When ordered MgSe₀.₇₅S₀.₂₅ in #221 is calculated with DFT-r2SCAN, the excess enthalpy over a mechanical mixture of Fm3̄m MgS and Fm3̄m MgSe is 16.05 meV per atom.

When Ti₂RuMo in #123 is calculated with DFT-PBEsol, the formation energy from the elements is -0.4 eV/atom.